Within rev-vdW-DF2, the band of the symmetric C-H stretch of CH3 bonded to C (2 modes per cell) at the reacting site after the step O-H* + Hf(MeCp)2Me(OMe) → O-Hf(MeCp)2(OMe)* + CH4 on (0001)-oriented α-Al2O3 with a hydroxylated surface (15.3 bridging OH sites/nm²) (1.4 nm² surface cell) (remark: the product may have lower forms) is found to have a mean length of the stretching bonds of 1.104 Å.
Within rev-vdW-DF2, the band of the C-Si stretch of SiH bonded to C and two Cl (mixed with the skeletal bend at C bonded to four Si; one mode per cell) at the reacting site after the step SiH2Cl2(g) → SiHCl2* + H* (at the two atoms of one dimer (bare Si and bare C)) on clean Si(001)-2×1 (2.4 nm² cell) (remark: the product may have lower forms) is found to have a mean length of the stretching bonds of 1.861 Å.
The band of the Hf-O stretch of OH bonded to Hf (one mode per cell) at the reacting site before the step Hf-O-H* + SiH3(NiPr2) → Hf-O-SiH3* + HNiPr2 (earlier: HfCl4 binds at O-H and loses Cl as HCl, then H2O replaces the grafted group's Cl with OH, releasing HCl (three times)) on Q³ α-cristobalite SiO2(101) surface (4.9 SiOH nm⁻²) (1.6 nm² surface cell) was studied in rev-vdW-DF2, where its mean length of the stretching bonds equals 1.925 Å.
The band of the antisymmetric C-H stretch of CH3 bonded to N (the higher in wavenumber of 2 such; 3 modes per cell) at the reacting site after the step N-H* + SiMe2(NMe2)2 → N-SiMe(NMe2)2* + CH4 on β-Si3N4(0001) (NH2: 6.0 nm⁻², NH: 6.0 nm⁻²) (1.5 nm² surface cell) was studied in PBEsol (remark: the product may have lower forms), where its mean length of the stretching bonds equals 1.103 Å.
Within r2SCAN+rVV10, the band of the Ge-H stretch of GeH bonded to three Ge (5 modes per cell) at the reacting site before the step Ge-H* + Hf(NEtMe)4 → Ge-Hf(NEtMe)3* + HNEtMe on H-passivated Ge(100)-2×1 surface made up of H–Ge–Ge–H dimers (1.3 nm² surface cell) is found to have a mean length of the stretching bonds of 1.541 Å and a Cartesian force constant between the bond's two atoms (along the bond) of 15.1 eV/Å².
The band of the O-H stretch of hydrogen-bonded OH bonded to two Hf (3 modes per cell) at the reacting site before the step O-H* + HfCl4 → O-HfCl3* + HCl on hydroxylated m-HfO2(001) (7.6 μ-OH per nm²) (1.1 nm² surface cell) was studied in r2SCAN+rVV10, where its mean length of the stretching bonds equals 0.981 Å, its Cartesian force constant between the bond's two atoms (along the bond) equals 40.7 eV/Å² and its hydrogen-bond length from H to O equals 1.96 Å.